Computed values

HSE06 gives NiK2Cl4 (space group I4/mmm, No. 139) a volume of 26.3 Å^3/atom.
rev-vdW-DF2 predicts that a neutral silver monovacancy in In7Ag4Au (space group Amm2, No. 38) (24-atom simulation cell, with respect to the elemental phases) (remark: doubtful: it includes the strain energy of another functional's geometry) has an energy of formation of 0.29 eV.
r²SCAN predicts that a neutral silicon monovacancy (next to 2 Ge, 2 Mo, 2 Si and 2 Ta) in Mo3TaGe4Si4 (space group Pm, No. 6) (24-atom simulation cell, with respect to the elemental phases) has an energy of formation of 2.86 eV.
PBEsol predicts that a neutral gold-on-palladium antisite defect in Bi6AuPd (space group R-3, No. 148) (32-atom simulation cell, with respect to the elemental phases) has an energy of formation of 0.54 eV.
r²SCAN gives AcHO2 (space group P2_1/m, No. 11) a volume of 15.0 Å^3/atom.
HSE12 gives AuNiPd2 (space group P4/mmm, No. 123) a magnetic moment per atom of 0.44 Bohr magnetons per atom.
HSEsol gives MoWSi2(110) (space group P4mm, No. 99) (t_film = 13.4 Å) a workfunction of 4.61 eV.
GW (G0W0 from r2SCAN) predicts that VInO4-V has a computed largest E_g near the Fermi energy of 3.162 eV and a computed E_LUMO − E_HOMO of 3.162 eV.